[r2SCAN+rVV10] SrY3As3 (space group P4/mmm): largest atomic magnetic moment = 0.04 μB, net magnetization = 0.03 T, abs((N_↑ − N_↓)/(N_↑ + N_↓)) at EF = 47 %, energetic preference for ferromagnetism over the lowest-lying alternative ordering = 36 meV per magnetic atom
[r2SCAN] AlBe3CuPd (space group R3m): r2SCAN resistivity of a square wire of width 8 nm at 300 K = 49.1 μΩ cm
[LDA against the same mixture] GaHg8Lu (space group R-3m), compare: mixture: energy above the competing phase assemblage in the local-density approximation = 58 meV/atom
[r2SCAN] VCdNaO4 (space group Cmcm): optical dielectric constant = 3.63, frequency of the lowest Γ-point optical mode = 59 cm⁻¹, highest Γ-point phonon frequency including LO–TO splitting = 960 cm⁻¹, frequency of the softest polar mode = 59 cm⁻¹, zero-frequency birefringence = 2.46